Crystal; Space group; Theory; E_f [eV per atom]
Fe₃Ni₆Ge₃O₁₆; C2, #5; r2SCAN meta-GGA; -1.5